compound  system  functional  remark  result
sapphire (alumina)  point defect Se_O, neutral defects at 1e20 cm⁻³  r²SCAN + T-matrix and Boltzmann transport  this method missed its lab check  κ_L (⊥ c, 300 K) 27.7 W/m-K; lattice thermal conductivity along the c axis at 300 K 28.5 W/m-K
adlayer of dmbd on Ru(0001)  1.59 nm² cell, dmbd: 2,3-dimethylbutadiene  optB88-vdW//rev-vdW-DF2  not checked against measurements; a forced packing, past saturation  integral adsorption energy per adsorbate at 3.8 nm⁻² (negative if bound) -1.03 eV; integral adsorption energy per adsorbate at 4.4 nm⁻² (negative if bound) -0.41 eV
an isolated pair of neutral Rb and Te atoms  lowest electronic state found, relative to the separate atoms  scalar-relativistic Hartree-Fock  not checked against measurements  interaction potential at an internuclear distance of 1.3 Å 83.82 eV; interaction potential at an internuclear distance of 1.4 Å 59.03 eV; interaction potential at an internuclear distance of 1.5 Å 41.75 eV; interaction potential at an internuclear distance of 1.6 Å 29.77 eV; interaction potential at an internuclear distance of 1.8 Å 15.69 eV; interaction potential at an internuclear distance of 2 Å 8.301 eV
unsupported ultrathin film of alpha-phase Ga2O3 (corundum, R-3c) consisting of 6 cation layers parallel to (11-20)  indices defined for lattice constants 5.0, 5.0, 13.4 Å, nothing adsorbed  PBEsol on r²SCAN+rVV10 geometries  not checked against measurements  specific surface energy (mean of both faces) 1.46 J/m²; energy relative to the bulk β (C2/m) phase 318.1 meV per cation; energy of the crystal that it was cut from relative to the bulk β (C2/m) phase 24.7 meV per cation; vacuum-level difference ΔE_vac between the two sides (absolute value) 0.00 eV